Simulation summary

lanthanum indate (LaInO₃) (P6₃/mmc, No. 194), (11-20) surface plane, outermost layer LaInO₃, subsurface LaInO₃ by r2SCAN meta-GGA → outer atoms move out from slab middle (La) -0.07 Å, outer atoms move out from slab middle (In) -0.32 Å
CrB-type yttrium monosilicide (Cmcm, No. 63), (001) surface plane, outermost layer YSi, subsurface YSi by r2SCAN meta-GGA → surface energy 1.23 J/m2
Ta₄Co₅As₅ (I-4, No. 82), self-trapped hole by r2SCAN meta-GGA → trapping energy 0.03 eV, level above valence band 0.42 eV, distortion energy 0.39 eV
CrNiB₃ (Cmcm, No. 63), (110) surface plane, outermost layer Cr, subsurface Ni by r2SCAN meta-GGA → work function 4.52 eV
KCu₄AsS₄ (P2₁, No. 4), barium at the potassium position, growth conditions most conducive to defect formation by r2SCAN with HSE06 band edges (remark: further charges may be stable) → formation energy with Fermi level in mid gap 0.70 eV
Ag₃NbS₄ (P-43m, No. 215), nickel at the niobium position by DD-RSH-CAM → transition level above valence band (0/-1) 0.81 eV, transition level below conduction band (0/-1) 2.58 eV, transition level above valence band (-1/-2) 2.27 eV, transition level below conduction band (-1/-2) 1.13 eV, transition level above valence band (-2/-3) 2.63 eV, transition level below conduction band (-2/-3) 0.76 eV
BaFe2As2 (I4/mmm), (101) surface, ending in As over Fe by r2SCAN meta-GGA → surface energy 0.91 J/m2
Zr₅Sn₃ (P6₃/mcm, No. 193), (0001) surface plane, outermost layer Zr₃Sn₃, subsurface 2 Zr by r2SCAN meta-GGA → work function 4.16 eV
Cu₂ZnGaTe₄ (I-42m, No. 121), (001) surface plane, outermost layer a half-occupied layer of Cu, subsurface 2 Te by r2SCAN+rVV10 → outer atoms move out from slab middle (Cu) -2.81 Å
magnesium hafnate (MgHfO₃) (R3c, No. 161), (11-20) surface plane, outermost layer O, subsurface 2 O, from the bulk band edges by HSE06 hybrid DFT → electron affinity 1.44 eV
SrAgP (P6₃/mmc, No. 194), (0001) surface plane, outermost layer a half-occupied layer of Sr, subsurface AgP, from the bulk band edges by HSE06 hybrid DFT (remark: The ionisation energy lies outside the usual range, so it may be wrong) → ionization energy 1.30 eV
BaSrO₂ (R-3m, No. 166), barium on the strontium site, growth conditions most conducive to defect formation by r2SCAN with HSE06 band edges → formation energy with Fermi level in mid gap 0.25 eV